| formula | symmetry | case | functional | remark | result |
|---|---|---|---|---|---|
| silver subfluoride (Ag2F) | - | Cd replacing Ag, substitution level 1/18 | GGA-PBEsol | - | near-Fermi-level density of states (DOS, window half-width ≈ 0.4 eV) 0.141 states/eV per atom |
| CaZrIn3Sn3 | No. 99 | neutral Ca monovacancy, 32 atoms per supercell | GGA-PBE | - | near-Fermi-level density of states (DOS, window half-width ≈ 0.4 eV) 0.540 states/eV per atom |
| KBiPb | Imma | - | LDA | doubtful: the k-mesh, or the interpolation on it, may be too coarse | near-Fermi-level density of states (DOS, window half-width ≈ 0.4 eV) 0.420 states/eV per atom |
| NaCl-type lanthanum antimonide | - | neutral La monovacancy, 32 atoms per supercell | LDA | - | near-Fermi-level density of states (DOS, window half-width ≈ 0.4 eV) 0.357 states/eV per atom |
| H-phase Ti2AlC | - | neutral C monovacancy, 32 atoms per supercell | AM05 | - | near-Fermi-level density of states (DOS, window half-width ≈ 0.4 eV) 0.509 states/eV per atom |
| Pt2S2SeTe | Pm | I substituting for Se, 1 in 4 | rVV10 | - | near-Fermi-level density of states (DOS, window half-width ≈ 0.4 eV) 0.310 states/eV per atom |
| AlB2-type NbB2 | P6/mmm | neutral B interstitial, 24-atom cell | GGA-PBEsol | - | near-Fermi-level density of states (DOS, window half-width ≈ 0.4 eV) 0.293 states/eV per atom |
| Hf2W2AlC3 | No. 164 | neutral Al monovacancy, 48 atoms per supercell | r²SCAN | - | near-Fermi-level density of states (DOS, window half-width ≈ 0.4 eV) 0.339 states/eV per atom |
| ZrTiN2 | No. 166 | - | revTPSS | - | near-Fermi-level density of states (DOS, window half-width ≈ 0.4 eV) 0.370 states/eV per atom |
| HfC (hafnium monocarbide) | No. 139 | neutral C monovacancy, +0.5% biaxial strain in the (001) plane, 32-atom supercell | GGA-PBEsol | - | near-Fermi-level density of states (DOS, window half-width ≈ 0.4 eV) 0.190 states/eV per atom |
| Ta2BP | No. 166 | neutral interstitial O atom, 28 atoms per supercell | r2SCAN+D3(BJ) | - | near-Fermi-level density of states (DOS, window half-width ≈ 0.4 eV) 0.329 states/eV per atom |
| black arsenic | - | neutral As self-interstitial, 24 atoms per supercell | LDA | - | near-Fermi-level density of states (DOS, window half-width ≈ 0.4 eV) 0.263 states/eV per atom |
| RuNiAl2 | No. 123 | - | revPBE | - | near-Fermi-level density of states (DOS, window half-width ≈ 0.4 eV) 0.369 states/eV per atom |
| Sn2GeSi | Pmm2 | under +0.5% of biaxial strain in the (001) plane ({001} on the underlying tetragonal axes) | r2SCAN+SOC | - | near-Fermi-level density of states (DOS, window half-width ≈ 0.4 eV) 0.062 states/eV per atom |
| Nb (niobium metal) | No. 229 | - | GGA-PBEsol | - | near-Fermi-level density of states (DOS, window half-width ≈ 0.4 eV) 1.401 states/eV per atom |
| ScTi3N4 | Pm-3m | Mg substituting for Ti, 1 in 12 | GGA-PBE | - | near-Fermi-level density of states (DOS, window half-width ≈ 0.4 eV) 0.362 states/eV per atom |
| NbW3Se8 | Pmm2 | - | LDA | - | near-Fermi-level density of states (DOS, window half-width ≈ 0.4 eV) 0.258 states/eV per atom |
| ScHf3Al12 | No. 99 | - | GGA-PBE | - | near-Fermi-level density of states (DOS, window half-width ≈ 0.4 eV) 0.289 states/eV per atom |
| Fe3N | P6322 | C substituting for N, 25% C | GGA-PBE | - | near-Fermi-level density of states (DOS, window half-width ≈ 0.4 eV) 0.787 states/eV per atom; spin polarisation near the Fermi level -36.82 %; cell spin magnetic moment 24.47 Bohr magnetons; largest atomic spin magnetic moment 2.070 Bohr magnetons |
| β1-trinickel silicide | - | - | GGA-PBE | doubtful | near-Fermi-level density of states (DOS, window half-width ≈ 0.4 eV) 0.511 states/eV per atom |
| CoPd2NiGe4 | Pm | - | GGA-PBE | - | near-Fermi-level density of states (DOS, window half-width ≈ 0.4 eV) 0.378 states/eV per atom |
| Ge3Si2C3 | No. 156 | neutral Ge-on-Si antisite (site 1 of 2), 32 atoms per supercell | GFN1-xTB (tight binding) | - | near-Fermi-level density of states (DOS, window half-width ≈ 0.4 eV) 0.130 states/eV per atom |
| TaTiCN | No. 123 | - | GGA-PBE | - | near-Fermi-level density of states (DOS, window half-width ≈ 0.4 eV) 0.363 states/eV per atom |
| Sn2PbSi | No. 25 | In replacing Sn (next to 2 Pb and 2 Sn), 25% In doping | GGA-PBE | - | near-Fermi-level density of states (DOS, window half-width ≈ 0.4 eV) 0.263 states/eV per atom |
| K2Pb7 | No. 164 | - | LDA | - | near-Fermi-level density of states (DOS, window half-width ≈ 0.4 eV) 0.483 states/eV per atom |
| ZrMoTe4 | P21/m | Ta substituting for Zr, 12.5% Ta | rVV10 | - | near-Fermi-level density of states (DOS, window half-width ≈ 0.4 eV) 0.461 states/eV per atom |
| HfPt2Se3Te3 | No. 156 | Sn replacing Hf, substitution level 1/4 | optB88-vdW | doubtful: the average over energy may be far from the value at the Fermi level itself, and can even change the other way | near-Fermi-level density of states (DOS, window half-width ≈ 0.4 eV) 0.267 states/eV per atom |
| MoCrC2 | No. 194 | neutral Mo-on-Cr antisite, 32 atoms per supercell | r2SCAN+rVV10 | - | near-Fermi-level density of states (DOS, window half-width ≈ 0.4 eV) 0.353 states/eV per atom |
| CrNb3S6 | No. 182 | neutral S monovacancy, 40 atoms per supercell | GGA-PBEsol | - | near-Fermi-level density of states (DOS, window half-width ≈ 0.4 eV) 0.292 states/eV per atom; spin polarisation near the Fermi level 47.86 %; cell spin magnetic moment 12.05 Bohr magnetons; largest atomic spin magnetic moment 2.720 Bohr magnetons |
| AgCu2 | P-3m1 | In substituting for Ag, 1 in 9 | SCAN | doubtful | near-Fermi-level density of states (DOS, window half-width ≈ 0.4 eV) 0.308 states/eV per atom |
| BaCd2Sb2 | No. 164 | - | GGA-PBEsol | - | near-Fermi-level density of states (DOS, window half-width ≈ 0.4 eV) 0.049 states/eV per atom |
| Ta2Nb3N5 | No. 187 | - | r2SCAN+SOC | - | near-Fermi-level density of states (DOS, window half-width ≈ 0.4 eV) 0.072 states/eV per atom |